formula; method; remark; result; experiment
BiSc0.75Al0.25O3/AgSb0.75Nb0.25O3 heterostructure (substrate: BiSc0.75Al0.25O3(001)); a dielectric-dependent hybrid + spin-orbit coupling; -; "valence band discontinuity ΔE_v (positive if higher in the first layer) 0.297 eV; computed band gap E_g of the first layer 3.30 eV; computed band gap E_g of the second layer 2.02 eV"; -
Si0.09375Ge0.90625/ZnS0.75Se0.0625Te0.1875 on GaAs(110); HSE06 + spin-orbit coupling; -; "valence band discontinuity ΔE_v (positive if higher in the first layer) 1.43 eV; computed band gap E_g of the first layer 0.745 eV; computed band gap E_g of the second layer 2.19 eV"; -
β-Ga₁.₇₅In₀.₂₅O₃/β-AlGa₀.₅In₀.₅O₃ heterostructure (substrate: β-Al₀.₅In₀.₅GaO₃(2̄01)); a dielectric-dependent hybrid + spin-orbit coupling; this method failed a lab check: barrier for holes; valence band discontinuity ΔE_v (positive if higher in the first layer) 0.0351 eV; -
Na₀.₅K₀.₅TaO₃/Ca₀.₅Ba₀.₅TiO₃ heterostructure (substrate: BaTiO₃(001)); a dielectric-dependent hybrid + spin-orbit coupling; -; "valence band discontinuity ΔE_v (positive if higher in the first layer) -0.355 eV; computed band gap E_g of the first layer 3.85 eV; computed band gap E_g of the second layer 3.30 eV"; -
Mg0.375Cd0.125Zn0.5O/Cd0.125Zn0.875O on Cd0.125Zn0.875O(10−10); HSE06 + spin-orbit coupling; this method failed a lab check: barrier for holes; valence band discontinuity ΔE_v (positive if higher in the first layer) -0.364 eV; -
β-AlGaO₃/β-Ga₂O₃ heterostructure (substrate: β-AlGaO₃(2̄01)); a dielectric-dependent hybrid + spin-orbit coupling; this method failed a lab check: barrier for holes; valence band discontinuity ΔE_v (positive if higher in the first layer) -0.221 eV; -
GaAs₀.₅₆₂₅P₀.₁₈₇₅Sb₀.₂₅/Ge heterostructure (substrate: Ge(110)); HSE06 + spin-orbit coupling; -; "valence band discontinuity ΔE_v (positive if higher in the first layer) -0.284 eV; computed band gap E_g of the first layer 1.12 eV; computed band gap E_g of the second layer 0.716 eV"; -
β-Ga1.5In0.5O3/β-Ga1.75In0.25O3 heterostructure (substrate: β-Ga1.5In0.5O3(2̄01)); a dielectric-dependent hybrid + spin-orbit coupling; this method failed a lab check: barrier for holes; valence band discontinuity ΔE_v (positive if higher in the first layer) 0.119 eV; -
Ga₀.₇₅In₀.₂₅N/Ga₀.₆₂₅Al₀.₃₇₅N heterostructure (substrate: ZnO(101̄0)); HSE06 + spin-orbit coupling; this method failed a lab check: barrier for holes; valence band discontinuity ΔE_v (positive if higher in the first layer) 0.324 eV; -
ZnSe/Ge heterostructure (substrate: Cd₀.₃₁₂₅Mg₀.₆₈₇₅S(110)); HSE06 + spin-orbit coupling; -; "valence band discontinuity ΔE_v (positive if higher in the first layer) -1.57 eV; computed band gap E_g of the first layer 2.20 eV; computed band gap E_g of the second layer 0.505 eV"; the interface of Ge with ZnSe: valence band offset = 1.52 eV (Ge's edge is the higher, (110) face, crystalline Ge on ZnSe(110), photoemission)
Al0.1875Ga0.8125N/Al0.125Ga0.875N on Al0.1875Ga0.8125N(10−10); HSE06 + spin-orbit coupling; this method failed a lab check: barrier for holes; valence band discontinuity ΔE_v (positive if higher in the first layer) -0.0265 eV; -
In0.0625Al0.9375N/Al0.8125Ga0.1875N on AlN(0001); HSE06 + spin-orbit coupling; this method failed a lab check: barrier for holes; valence band discontinuity ΔE_v (positive if higher in the first layer) 0.114 eV; -
GaN/Al0.5625Ga0.4375N on GaN(10−10); HSE06 + spin-orbit coupling; this method failed a lab check: barrier for holes; valence band discontinuity ΔE_v (positive if higher in the first layer) 0.341 eV; -
Zn0.625Cd0.375S0.5625Se0.4375/AlAs0.6875P0.3125 on GaAs0.75P0.25(110); HSE06 + spin-orbit coupling; -; "valence band discontinuity ΔE_v (positive if higher in the first layer) -0.589 eV; computed band gap E_g of the first layer 2.26 eV; computed band gap E_g of the second layer 2.00 eV"; -
Ga₀.₅₆₂₅Al₀.₄₃₇₅N/GaN heterostructure (substrate: GaN(0001)); HSE06 + spin-orbit coupling; this method failed a lab check: barrier for holes; valence band discontinuity ΔE_v (positive if higher in the first layer) -0.286 eV; -
BaTi₀.₂₅Hf₀.₇₅O₃/YInO₃ heterostructure (substrate: PbZr₀.₅Hf₀.₅O₃(001)); a dielectric-dependent hybrid + spin-orbit coupling; -; "valence band discontinuity ΔE_v (positive if higher in the first layer) -0.142 eV; computed band gap E_g of the first layer 4.43 eV; computed band gap E_g of the second layer 4.59 eV"; -
β-Ga₂O₃/β-Ga₁.₅In₀.₅O₃ heterostructure (substrate: β-AlIn₀.₅Ga₀.₅O₃(2̄01)); a dielectric-dependent hybrid + spin-orbit coupling; this method failed a lab check: barrier for holes; valence band discontinuity ΔE_v (positive if higher in the first layer) -0.246 eV; -
BaSnO₃/PbHfO₃ heterostructure (substrate: PbHfO₃(001)); a dielectric-dependent hybrid + spin-orbit coupling; -; "valence band discontinuity ΔE_v (positive if higher in the first layer) -1.16 eV; computed band gap E_g of the first layer 3.13 eV; computed band gap E_g of the second layer 3.48 eV"; -
AlAs/ZnSe₀.₉₃₇₅S₀.₀₆₂₅ heterostructure (substrate: GaAs(110)); HSE06 + spin-orbit coupling; -; "valence band discontinuity ΔE_v (positive if higher in the first layer) 0.538 eV; computed band gap E_g of the first layer 1.97 eV; computed band gap E_g of the second layer 2.33 eV"; -
In0.75Al0.25As0.3125P0.125Sb0.5625/Hg0.3125Cd0.4375Mg0.25Te on MgSe0.1875Te0.8125(110); HSE06 + spin-orbit coupling; -; "valence band discontinuity ΔE_v (positive if higher in the first layer) 0.318 eV; computed band gap E_g of the first layer 0.211 eV; computed band gap E_g of the second layer 1.02 eV"; -
β-Ga1.75In0.25O3/β-Al0.25In0.25Ga1.5O3 heterostructure (substrate: β-Ga1.75In0.25O3(2̄01)); a dielectric-dependent hybrid + spin-orbit coupling; this method failed a lab check: barrier for holes; valence band discontinuity ΔE_v (positive if higher in the first layer) -0.0204 eV; -
ZnO/Zn₀.₈₁₂₅Cd₀.₁₈₇₅O heterostructure (substrate: In₀.₃₁₂₅Ga₀.₆₈₇₅N(101̄0)); HSE06 + spin-orbit coupling; this method failed a lab check: barrier for holes; valence band discontinuity ΔE_v (positive if higher in the first layer) -0.0450 eV; -
β-Ga₀.₇₅Al₁.₂₅O₃/β-Ga₂O₃ heterostructure (substrate: β-AlGaO₃(2̄01)); a dielectric-dependent hybrid + spin-orbit coupling; this method failed a lab check: barrier for holes; valence band discontinuity ΔE_v (positive if higher in the first layer) -0.322 eV; -
AlN/In₀.₁₈₇₅Al₀.₃₇₅Ga₀.₄₃₇₅N heterostructure (substrate: GaN(0001)); HSE06 + spin-orbit coupling; this method failed a lab check: barrier for holes; valence band discontinuity ΔE_v (positive if higher in the first layer) -0.404 eV; -
Ga₀.₈₇₅Al₀.₁₂₅N/Ga₀.₉₃₇₅Al₀.₀₆₂₅N heterostructure (substrate: GaN(101̄0)); HSE06 + spin-orbit coupling; this method failed a lab check: barrier for holes; valence band discontinuity ΔE_v (positive if higher in the first layer) -0.0314 eV; -
β-Ga1.75Al0.25O3/β-AlGaO3 heterostructure (substrate: β-Ga1.75Al0.25O3(010)); a dielectric-dependent hybrid + spin-orbit coupling; this method failed a lab check: barrier for holes; valence band discontinuity ΔE_v (positive if higher in the first layer) 0.0443 eV; -
Al₀.₇₅In₀.₂₅N/Al₀.₈₇₅In₀.₁₂₅N heterostructure (substrate: GaN(0001)); HSE06 + spin-orbit coupling; this method failed a lab check: barrier for holes; valence band discontinuity ΔE_v (positive if higher in the first layer) 0.199 eV; -
ZnO/Zn0.8125Cd0.1875O heterostructure (substrate: Zn0.8125Cd0.1875O(101̄0)); HSE06 + spin-orbit coupling; this method failed a lab check: barrier for holes; valence band discontinuity ΔE_v (positive if higher in the first layer) -0.0393 eV; -
InAs/Zn0.5Cd0.5S0.125Se0.4375Te0.4375 on InAs(110); HSE06 + spin-orbit coupling; -; "valence band discontinuity ΔE_v (positive if higher in the first layer) 0.417 eV; computed band gap E_g of the first layer 0.300 eV; computed band gap E_g of the second layer 1.36 eV"; -
InAs0.375P0.625/Hg0.1875Cd0.8125Se on GaSb(110); HSE06 + spin-orbit coupling; -; "valence band discontinuity ΔE_v (positive if higher in the first layer) 0.441 eV; computed band gap E_g of the first layer 0.579 eV; computed band gap E_g of the second layer 1.04 eV"; -
GaN/Ga₀.₁₂₅Al₀.₈₇₅N heterostructure (substrate: AlN(0001)); HSE06 + spin-orbit coupling; this method failed a lab check: barrier for holes; valence band discontinuity ΔE_v (positive if higher in the first layer) 0.822 eV; -
β-Ga1.5Al0.5O3/β-Ga0.5Al1.5O3 heterostructure (substrate: β-Ga1.5Al0.5O3(001)); a dielectric-dependent hybrid + spin-orbit coupling; this method failed a lab check: barrier for holes; valence band discontinuity ΔE_v (positive if higher in the first layer) 0.270 eV; -